LC-ωPBE-D3(BJ)/SMD//B3LYP-D4 gives Si(CH3)(OH)2–CH3 + HF (aqueous Si–C cleavage, low-k organosilicate cluster model) (3 further explicit waters, etchant at 1 mol/L, dissociative path) (remark: this method missed its lab check) a largest free energy barrier at 25 °C measured from the reactants or any preceding minimum of 167.7 kJ mol⁻¹ and a base-10 logarithm of the per-bond Eyring rate in s⁻¹ at 25 °C and an etchant concentration of 1 mol L⁻¹ of -16.6.
LC-ωPBE-D3(BJ)/SMD//B3LYP-D4 predicts that HCl-induced splitting of AlCl2(H2O)-NHAl(OH)2(H2O) (AlN model cluster) at its Al–N bond under aqueous conditions (3 further explicit waters, etchant at 1 mol/L, its parts already together, a path on which the metal first binds the new group) (remark: this method missed its lab check; a structure keeps a stray imaginary mode; the metal has fewer neighbors than in many solids, so may react far more easily than its film; the metal may hold too few waters; ωB97M-V's barriers on metals are below measured ones; forms with a further bridge, which can be much lower, were left out) has a largest free energy barrier at 25 °C measured from the reactants or any preceding minimum of 82.8 kJ mol⁻¹ and a log10 of the Eyring rate constant per bond (s⁻¹) at 25 °C and 1 M preassociated etchant of -1.7.
PBE0-D3(BJ)/SMD//B3LYP-D4 predicts that B–N bond breaking in the BN model cluster B(NH2)2–NHB(NH2)2 by HF with H3O⁺ in water (3 further explicit waters, etchant at 1 mol/L, its parts already together, associative path) (remark: this method missed its lab check; probably overstates the barrier, as another protonated group would leave first) has a largest free energy barrier at 25 °C measured from the reactants or any preceding minimum of 80.0 kJ mol⁻¹ and a log10 of the Eyring rate constant per bond (s⁻¹) at 25 °C and 1 M preassociated etchant of -1.2.
PBE0-D3(BJ)/SMD//B3LYP-D4 predicts that oxidation of the Si-Si bond of SiH2(OH)-SiH3 (Si cluster model) by peracetic acid(aq) with HF(aq) (3 further explicit waters, etchant at 1 mol/L, its parts already together, multistep oxidation) (remark: this method missed its lab check) has a largest free energy barrier at 25 °C measured from the reactants or any preceding minimum of 71.2 kJ mol⁻¹ and a log10 of the Eyring rate constant per bond (s⁻¹) at 25 °C and 1 M preassociated etchant of 0.3.
ωB97M-V/SMD//B3LYP-D4 gives HF-induced splitting of WO2(OH)-OWO2OH (WO3 model cluster) at its W–O bond under aqueous conditions (no further explicit waters, etchant at 1 mol/L, a path on which the metal first binds the new group) (remark: this method missed its lab check; the metal has fewer neighbors than in many solids, so may react far more easily than its film; the metal may hold too few waters; ωB97M-V's barriers on metals are below measured ones; forms with a further bridge, which can be much lower, were left out) a largest free energy barrier at 25 °C measured from the reactants or any preceding minimum of 42.8 kJ mol⁻¹ and a base-10 logarithm of the per-bond Eyring rate in s⁻¹ at 25 °C and an etchant concentration of 1 mol L⁻¹ of 5.3.
ωB97M-V/C-PCM//B3LYP-D4 gives the aqueous cleavage of the Ge-Ge bond of Ge(OGeH3)3-GeH3 (a cluster model of germanium under its native oxide) by F⁻ (3 further explicit waters, etchant at 1 mol/L, associative path) (remark: this method missed its lab check; rough, as its top isn't a saddle; ωB97M-V's barriers for Ge and SiGe are far above those from measured etch rates) a largest free energy barrier at 25 °C measured from the reactants or any preceding minimum of 129.6 kJ mol⁻¹ and a base-10 logarithm of the per-bond Eyring rate in s⁻¹ at 25 °C and an etchant concentration of 1 mol L⁻¹ of -9.9.
LC-ωPBE-D3(BJ)/SMD//B3LYP-D4 predicts that the aqueous cleavage of the Si-O bond of Si(OSiH3)2F-OSiH3 (a cluster model of SiO2) by acid hydrolysis with H3O⁺ (3 further explicit waters, etchant at 1 mol/L, an alternative to the lowest path found, associative path) (remark: this method missed its lab check; probably too high, as the hydronium must stay beside the bond) has a largest free energy barrier at 25 °C measured from the reactants or any preceding minimum of 90.0 kJ mol⁻¹.
LC-ωPBE-D3(BJ)/SMD//B3LYP-D4 gives the Si-Si bond oxidation of SiF3-Si(SiH3)2GeH3 (SiGe cluster model) by HO2⁻ in aqueous solution (3 further explicit waters, etchant at 1 mol/L, an alternative to the lowest path found, multistep oxidation) (remark: this method missed its lab check; rough, as a constrained structure stands in for a saddle) a largest free energy barrier at 25 °C measured from the reactants or any preceding minimum of 110.6 kJ mol⁻¹.
PBE0-D3(BJ)/SMD//B3LYP-D4 predicts that aqueous H2SO5 oxidation of the Si-C bond in a Si(OSiH3)(OH)2-CH3 cluster representing low-k SiCOH (3 further explicit waters, etchant at 1 mol/L, its parts already together, multistep oxidation) (remark: this method missed its lab check) has a largest free energy barrier at 25 °C measured from the reactants or any preceding minimum of 132.4 kJ mol⁻¹ and a log10 of the Eyring rate constant per bond (s⁻¹) at 25 °C and 1 M preassociated etchant of -10.4.
ωB97M-V/C-PCM//B3LYP-D4 gives aqueous H2O2 oxidation of the Si-C bond in a Si(OH)F2-CH3 cluster representing low-k SiCOH (3 further explicit waters, etchant at 1 mol/L, multistep oxidation) (remark: this method missed its lab check; probably too high, as this functional overestimates saddles with a long O-O bond) a largest free energy barrier at 25 °C measured from the reactants or any preceding minimum of 147.0 kJ mol⁻¹ and a base-10 logarithm of the per-bond Eyring rate in s⁻¹ at 25 °C and an etchant concentration of 1 mol L⁻¹ of -13.0.
r2SCAN-D4/SMD//B3LYP-D4 predicts that the aqueous oxidation of the Ga-As bond of Ga(OH)2(H2O)-AsH2 (a cluster model of GaAs) by H2O2 (3 further explicit waters, etchant at 1 mol/L, an alternative to the lowest path found, one-step oxidation) (remark: this method missed its lab check; the metal has fewer neighbors than in many solids, so may react far more easily than its film; the metal may hold too few waters; ωB97M-V's barriers on metals are below measured ones) has a largest free energy barrier at 25 °C measured from the reactants or any preceding minimum of 61.1 kJ mol⁻¹.
ωB97M-V/C-PCM//B3LYP-D4 gives Si-H scission in the SiGe cluster model SiH(GeH3)2-H by HF in the presence of H3O⁺ in water (3 further explicit waters, etchant at 1 mol/L, its parts already together, direct path with no adduct) (remark: this method missed its lab check) a largest free energy barrier at 25 °C measured from the reactants or any preceding minimum of 114.0 kJ mol⁻¹ and a log10 of the Eyring rate constant per bond (s⁻¹) at 25 °C and 1 M preassociated etchant of -7.2.
r2SCAN-D4/SMD//B3LYP-D4 predicts that the reaction of the F⁻ anion with SiF3–OSiH3 (model compound for SiO2) that cleaves the Si–O linkage in water (1 further explicit water, etchant at 1 mol/L, an alternative to the lowest path found, associative path) (remark: this method missed its lab check; rough, as a constrained structure stands in for a saddle; with so few waters the barrier may be far off) has a largest free energy barrier at 25 °C measured from the reactants or any preceding minimum of 77.5 kJ mol⁻¹.
LC-ωPBE-D3(BJ)/SMD//B3LYP-D4 predicts that the Si(NH2)(OH)2-NH2 + N(CH3)4⁺/OH⁻ reaction in water (Si–N cleavage, silicon nitride cluster model) (3 further explicit waters, etchant at 1 mol/L, its parts already together, associative path) (remark: this method missed its lab check; ωB97M-V's Si-N barriers are far below those from measured etch rates) has a largest free energy barrier at 25 °C measured from the reactants or any preceding minimum of 58.5 kJ mol⁻¹ and a log10 of the Eyring rate constant per bond (s⁻¹) at 25 °C and 1 M preassociated etchant of 2.5.
ωB97M-V/C-PCM//B3LYP-D4 predicts that the aqueous cleavage of the Si-O bond of Si-OH at a bridgehead of the cage Si(OSiH2O)3SiH (a cluster model of SiO2) by water (3 further explicit waters, in pure water, associative path) (remark: this method missed its lab check) has a largest free energy barrier at 25 °C measured from the reactants or any preceding minimum of 97.0 kJ mol⁻¹ and a log10 k (Eyring, per bond, k in s⁻¹, 25 °C, pure water) of -4.2.
r2SCAN-D4/SMD//B3LYP-D4 predicts that the aqueous cleavage of the Si-O bond of Si(CH3)2-O in the ring Si(CH3)2O(SiH2O) (a cluster model of a low-k organosilicate) by acid hydrolysis with H3O⁺ (3 further explicit waters, etchant at 1 mol/L, an alternative to the lowest path found, direct path with no adduct) (remark: this method missed its lab check; probably too high, as the hydronium must stay beside the bond) has a largest free energy barrier at 25 °C measured from the reactants or any preceding minimum of 55.4 kJ mol⁻¹.
ωB97M-V/C-PCM//B3LYP-D4 gives aqueous-phase oxidation of the germanium–hydrogen bond of Ge(GeH3)F2-H, a cluster representing germanium, by peroxyacetic acid (3 further explicit waters, etchant at 1 mol/L, multistep oxidation) (remark: this method missed its lab check; probably too high, as this functional overestimates saddles with a long O-O bond; ωB97M-V's barriers for Ge and SiGe are far above those from measured etch rates) a largest free energy barrier at 25 °C measured from the reactants or any preceding minimum of 131.1 kJ mol⁻¹ and a base-10 logarithm of the per-bond Eyring rate in s⁻¹ at 25 °C and an etchant concentration of 1 mol L⁻¹ of -10.2.
ωB97M-V/C-PCM//B3LYP-D4 predicts that the aqueous cleavage of the Ge-O bond of Ge(OH)3-OGe(OH)3 (a cluster model of GeO2) by HF (1 further explicit water, etchant at 1 mol/L, an alternative to the lowest path found, associative path) (remark: this method missed its lab check) has a largest free energy barrier at 25 °C measured from the reactants or any preceding minimum of 39.2 kJ mol⁻¹.
DLPNO-CCSD(T)/CBS//B3LYP-D4 plus ωB97M-V/SMD solvation gives the aqueous-phase water attack that cleaves the Si-C bond of a low-k carbon-doped oxide model (the Si(OH)3-CH3 cluster) (no further explicit waters, etchant at 1 mol/L, direct path with no adduct) (remark: this method missed its lab check) a largest free energy barrier at 25 °C measured from the reactants or any preceding minimum of 219.8 kJ mol⁻¹ and a log10 k (Eyring, per bond, k in s⁻¹, 25 °C, pure water) of -25.7.
PBE0-D3(BJ)/SMD//B3LYP-D4 gives the aqueous cleavage of the Ge-Ge bond of GeH-Ge at a corner of a ten-atom cage cut from germanium and capped with H, as on a (111) face (a cluster model of germanium) by HF (3 further explicit waters, etchant at 1 mol/L, an alternative to the lowest path found, direct path with no adduct) (remark: this method missed its lab check; rough, as a constrained structure stands in for a saddle; ωB97M-V's barriers for Ge and SiGe are far above those from measured etch rates) a largest free energy barrier at 25 °C measured from the reactants or any preceding minimum of 189.1 kJ mol⁻¹.
ωB97M-V/C-PCM//B3LYP-D4 gives Ge–Ge bond breaking in GeH(GeH3)(OH)–GeH3 by neutral HF accompanied by H3O⁺ in aqueous medium, a molecular model of germanium (3 further explicit waters, etchant at 1 mol/L, its parts already together, associative path) (remark: this method missed its lab check; ωB97M-V's barriers for Ge and SiGe are far above those from measured etch rates) a largest free energy barrier at 25 °C measured from the reactants or any preceding minimum of 169.4 kJ mol⁻¹ and a log10 of the Eyring rate constant per bond (s⁻¹) at 25 °C and 1 M preassociated etchant of -16.9.
ωB97M-V/SMD//B3LYP-D4 predicts that Si-H scission by HF2⁻ (aq., SiH(GeH3)(OH)-H cluster for SiGe) (3 further explicit waters, etchant at 1 mol/L, associative path) (remark: this method missed its lab check) has a largest free energy barrier at 25 °C measured from the reactants or any preceding minimum of 57.8 kJ mol⁻¹, a base-10 logarithm of the per-bond Eyring rate in s⁻¹ at 25 °C and an etchant concentration of 1 mol L⁻¹ of 2.7 and a per-bond log_10(k_TST/L mol⁻¹ s⁻¹) at 25 °C in the dilute limit of 2.7.
LC-ωPBE-D3(BJ)/SMD//B3LYP-D4 predicts that the splitting of the germanium model compound Ge(OH)F2-GeH3 at the Ge-Ge bond by the HF2⁻ anion in water (3 further explicit waters, etchant at 1 mol/L, associative path) (remark: this method missed its lab check; B3LYP-D4 and ωB97M-V disagree, so the saddle may be misplaced; ωB97M-V's barriers for Ge and SiGe are far above those from measured etch rates) has a largest free energy barrier at 25 °C measured from the reactants or any preceding minimum of 158.4 kJ mol⁻¹ and a base-10 logarithm of the per-bond Eyring rate in s⁻¹ at 25 °C and an etchant concentration of 1 mol L⁻¹ of -14.9.
ωB97M-V/C-PCM//B3LYP-D4 predicts that the aqueous cleavage of the Si-O bond of Si(OH)2F-OH by two HF (3 further explicit waters, etchant at 1 mol/L, its parts already together, an alternative to the lowest path found, associative path) (remark: this method missed its lab check) has a largest free energy barrier at 25 °C measured from the reactants or any preceding minimum of 54.7 kJ mol⁻¹.